Calculated properties

According to GW (G₀W₀@LDA), LiF in Fm-3m (-2% biaxial strain in the (111) plane) has a calculated direct gap Eg,dir of 14.35 eV. Measurements on unstrained LiF (Fm-3m) find a band gap of 13.6 eV (direct, at zone centre).